DFT results

compound; symmetry; case; theory; remark; result
calcium iridium germanide Ca3Ir2Ge4; C2/m, no. 12; -; PBEsol; without LO-TO splitting; highest Γ-point phonon frequency 257 cm-1
tungsten niobium sulfide WNbS4; P-6m2, no. 187; neutral vacant W site (VW), 24 atoms per supercell; r2SCAN+rVV10; -; DOS within ~0.4 eV of EF 0.614 states/eV per atom
MoWS3Se; C2/m, no. 12; -; HSEsol; -; calculated energy gap 1.30 eV
D022 Al3Ta; I4/mmm, no. 139; Fe dopant on an Al site (FeAl) (site 1 of 2), 1 in every 27 substituted; optB88-vdW; -; "DOS within ~0.4 eV of EF 0.291 states/eV per atom; spin polarisation near the Fermi level -16.72 %; total spin moment per cell 3.317 Bohr magnetons; maximum local spin moment 2.560 Bohr magnetons"
Al6P3As2Sb; Cm, no. 8; neutral Sb antisite on the Al site (SbAl) (site 2 of 6), 72-atom supercell, referenced to the pure elements; r²SCAN; -; defect formation enthalpy ΔHf 2.93 eV
V; Im-3m; Bi substituting for V, 1 in 32; MS-B86bl; -; DOS within ~0.4 eV of EF 1.450 states/eV per atom
Cd2BeSeTe2(100) surface; I-4m2, no. 119; d_slab = 10.6 Å; r2SCAN+D3(BJ); -; electron affinity χ 3.66 eV
titanium copper telluride Ti6CuTe2; P-62m, no. 189; -; r²SCAN; -; "lattice constant a 7.108 Å; c-axis length 3.623 Å; theoretical density 6.348 g/cm3; average nearest-neighbour interatomic distance 2.659 Å; shortest interatomic distance 2.471 Å"
MoCsTeO6(11-20) surface; P312, no. 149; d_slab = 10.7 Å; r²SCAN; -; "average nearest-neighbour interatomic distance 1.970 Å; geometric slab thickness excluding atomic radii 10.41 Å; shortest interatomic distance 1.702 Å"
Sc-Cu-Al compound Sc2CuAl; P4/mmm, no. 123; Zr dopant on a Sc site (ZrSc), dopant: Zr, 12.5%; LAK; -; DOS within ~0.4 eV of EF 0.630 states/eV per atom
Cu2ZnSnSe4; I-42m; Ca substituting for Sn, 1 in 4; r2SCAN+D3(BJ)-ATM; -; ΔE_sub -1.77 eV
magnesium phosphide MgP2; Pna21, no. 33; -; GLLB-SC; -; mh* (harmonic average over directions) 0.973 mₑ
Mo4Se7S; R3m, no. 160; sheet, 2-layer slab; r2SCAN+rVV10; -; calculated min. direct gap 1.584 eV
Fe-Ni-Zn compound FeNiZn2; P4mm, no. 99; -; r²SCAN; -; "lattice constant a 2.632 Å; c-axis length 7.141 Å"
Fe-Ni-Ga compound Fe4NiGa2; C2/m, no. 12; -; PET-OMat-S (machine-learned potential); -; atomic volume 12.0 Å3/atom
Ta2ScYN4O2; Cm, no. 8; -; MACE-MPA-0 (machine-learned potential); -; highest phonon frequency at q = 0 for the cell used in the calculation 891.1 cm-1